First-principles data

- SiH2OCH(CH2N(CH3)2)(CH3) adsorbed on Ni/Si-terminated NiSi(010) (axes b < a < c): rev-vdW-DF2 longest C-N bond length within the adsorbate 1.49 Å, C-O bond length within the adsorbate 1.46 Å, O-Si bond length within the adsorbate 1.86 Å, longest Si-H bond length within the adsorbate 1.73 Å
- Ta((CH3)3CN)(CH3NCH2)(N(CH3)2)2 adsorbed on Al-terminated Al3Ta(110): rev-vdW-DF2 longest C-N bond length within the adsorbate 1.50 Å, longest C-C bond length within the adsorbate 1.55 Å
- Mo(CH3NCH2)_ads on molybdenum (110): rev-vdW-DF2 longest C-N bond length within the adsorbate 1.47 Å